Simulation summary

[r2SCAN+rVV10] SiH3(NMe2) adsorbed on a free monolayer of MoSe2, coverage 0.66 per nm², intact: d_min(H_ads···Se_surf), nonbonded = 3.01 Å